monoclinic Sb3Se6Y [#11] by r2SCAN -> formation energy from the elements -0.75 eV per atom
orthorhombic F5HfOY [#26] by DD-r2SCANH with spin-orbit coupling -> calculated band-gap energy 8.46 eV
tetragonal zirconium aluminum silicide (Zr2Al5Si) [#115], (112) surface by r2SCAN -> surface formation energy 1.56 J m-2
Mg4CuAg3Sb4 [P-43m] by r2SCANh -> formation energy from the elements -0.31 eV per atom
Sr4La4BeAl5HfReO24 [Cm] by r2SCAN -> volume per atom 11.5 A^3/atom
Cs2HgCd2Te3S [C2], no spin by r2SCAN -> cohesive energy 2.34 eV per atom
monoclinic AsP2Ru3Ti3 [#8] by r2SCAN+rVV10 -> volume per atom 13.9 A^3/atom
monoclinic GeO5Y2 [#15] by HSE06 -> formation energy from the elements -3.05 eV per atom
orthorhombic platinum zinc silicide (Pt4ZnSi3) [#31] by PBEsol -> net magnetization 0.00 μB per atom
β-As2Te3, temperature: 600, bands: hse06, carriers: electrons, doping: 19 by r2SCAN's bands fitted to HSE06's (with spin-orbit coupling) -> SOC-included HSE06 gap of the input bands 0.38 eV
monoclinic cesium iridium sulfide (CsIr5S8) [#12], temperature: 600, bands: hse06, carriers: holes, doping: 19 by AMSET without the carriers' screening of phonons (r2SCAN's bands fitted to HSE06's, with spin-orbit coupling) -> AMSET hole drift mobility at T = 600 K 3 cm² V⁻¹ s⁻¹, AMSET hole mobility along the second-best axis at 600 K 4 cm² V⁻¹ s⁻¹, fraction of hole scattering due to polar phonons in the pure crystal at 600 K 97 %, intrinsic hole–polar-phonon scattering rate at 600 K 180.1 per ps, μp from AMSET at 600 K and 10¹⁹ holes/cm³ 3 cm² V⁻¹ s⁻¹, p-type conductivity at p = 10¹⁹ cm⁻³ and 600 K (AMSET) 5 S/cm
cubic rubidium magnesium manganese fluoride (Rb2MgMnF6) [#225], temperature: 300 by Boltzmann equation in r2SCAN+U -> average frequency-normalised phonon broadening at 300 K from r2SCAN+U Boltzmann transport calculations 3.11 %, proportion of κ_lat due to intermode phonon tunnelling at 300 K (Boltzmann transport, r²SCAN+U) 11.57 %
tetragonal magnesium mercury cadmium telluride (MgHg2CdTe4) [#121] by strained cells' levels (r2SCAN, without spin-orbit coupling) -> deformation potential constant for holes 1.7 eV
(11-20) trigonal KPrSe2SnTe surface [#156] by r2SCAN+rVV10 -> surface formation energy 0.65 J m-2
chalcopyrite ZnSnN2 [I-42d], temperature: 300 by HSE06 -> maximum directional lattice thermal conductivity κ_lat at T = 300 K (BTE with HSE06 force constants) 51.93 W/mK, average lattice thermal conductivity without isotope scattering at 300 K from the Boltzmann transport equation using HSE06 55.16 W/mK, fraction of the scattering of heat-carrying phonons arising from four-phonon (4ph) processes in an HSE06 Boltzmann transport calculation at 300 K 4.7 %, mean free path above which phonons carry half of the heat at 300 K (Boltzmann transport, HSE06) 178.1 nm, κL along a at 300 K (HSE06, BTE) 45.02 W/mK, phononic thermal conductivity κph parallel to the crystallographic b axis at 300 K from the BTE at the HSE06 level 45.02 W/mK
rhombohedral ISbTe [#148], temperature: 600, bands: hse06, doping: 21 by Boltzmann transport with scattering in proportion to the density of states (r2SCAN's bands fitted to HSE06's, with spin-orbit coupling) -> thermoelectric power for 10²¹ electrons/cm³ at 600 K assuming a relaxation time inversely proportional to the density of states -4 μV/K, Seebeck coefficient α with DOS-proportional scattering at a p-type doping level of 10²¹ cm⁻³ and 600 K 57 μV/K